r2SCAN+SOC run on Ir3Pt [I4/mmm, no. 139], neutral interstitial C, Pt-rich environment, 32 atoms per supercell finished: defect formation enthalpy ΔH_f = 2.3 eV
PBEsol run on Ta5WAl2C4 [P-3m1, no. 164], neutral interstitial B, 48-atom supercell, elemental reference states finished: defect formation enthalpy ΔH_f = 2.0 eV
PET-OMat-S (machine-learned potential) run on Si4Sn3Ge [P-43m], neutral Si-on-Ge antisite, 32-atom cell, from the pure elements finished: defect formation enthalpy ΔH_f = 0.1 eV
r2SCAN+rVV10 run on Sc3Cu2Ga9 [Immm, no. 71], neutral Cu interstitial, 42-atom supercell, elemental reference states (remark: doubtful: it includes the strain energy of another functional's geometry) finished: defect formation enthalpy ΔH_f = 1.2 eV
HSE06 run on Ca2Pt3AuGe4 [P-4m2, no. 115], neutral Ge vacancy (site 2 of 3), 30-atom supercell, elemental reference states (remark: doubtful: it includes the strain energy of another functional's geometry) finished: defect formation enthalpy ΔH_f = 1.2 eV
r2SCAN+SOC run on ZrCu4Al8 [Immm, no. 71], neutral Cu vacancy, 26-atom supercell, elemental reference states (remark: doubtful: it includes the strain energy of another functional's geometry) finished: defect formation enthalpy ΔH_f = 0.8 eV
PBEsol run on Cu2HgSnSe2Te2 [Fmm2, no. 42], neutral Cu vacancy, 32-atom supercell, elemental reference states finished: defect formation enthalpy ΔH_f = 0.3 eV
rev-vdW-DF2 run on Hf2ZrSe2Te4 [P3m1, no. 156], neutral Te vacancy (site 2 of 4), 36-atom supercell, elemental reference states (remark: doubtful: it includes the strain energy of another functional's geometry) finished: defect formation enthalpy ΔH_f = 3.3 eV
r2SCAN+D3(BJ) run on Cd2Zn4SeTe5 [P3m1, no. 156], neutral Cd vacancy (site 2 of 2), 36-atom supercell, elemental reference states finished: defect formation enthalpy ΔH_f = 2.1 eV
r2SCAN+D3(BJ)-ATM run on In3Al5PAs7 [Cm], neutral P interstitial, 48-atom cell, from the pure elements (remark: doubtful: it includes the strain energy of another functional's geometry) finished: defect formation enthalpy ΔH_f = 2.6 eV
PBEsol run on ordered Hf0.25Zr0.75P [Pm-3m, no. 221], neutral interstitial C, 32-atom supercell, elemental reference states (remark: doubtful) finished: defect formation enthalpy ΔH_f = 3.0 eV
MACE-MPA-0 (machine-learned potential) run on Ni5Ga2Si [I4/mmm], neutral Si vacancy, 32-atom cell, from the pure elements finished: defect formation enthalpy ΔH_f = 2.9 eV
HSE06 run on ordered Si0.5Ge0.5 [R3, no. 146], neutral Ge vacancy (next to 2 Ge and 2 Si), Ge-rich environment, 32 atoms per supercell (remark: doubtful: it includes the strain energy of another functional's geometry) finished: defect formation enthalpy ΔH_f = 2.1 eV
PET-OMat-S (machine-learned potential) run on Hf5Cu3 [P4/mmm, no. 123], neutral interstitial N, Hf-rich environment, 32 atoms per supercell finished: defect formation enthalpy ΔH_f = -2.5 eV
SOGGA11 run on BaAlBO3F2 [P63/m, no. 176], neutral F vacancy, 48-atom supercell, elemental reference states (remark: doubtful: it includes the strain energy of another functional's geometry) finished: defect formation enthalpy ΔH_f = 5.9 eV
PBEsol run on Ga5AlN6 [Pm, no. 6], neutral N vacancy (site 6 of 6), 24-atom supercell, elemental reference states finished: defect formation enthalpy ΔH_f = 3.5 eV